First-principles data

Compound & Space group & Method & Formation enthalpy [eV atom⁻¹] \\
\hline
L10 MnIr & P4/mmm, tetragonal & r2SCAN & -0.47 \\
SrZnI$_{4}$ & Pnma, orthorhombic & r2SCAN+rVV10 & -1.26 \\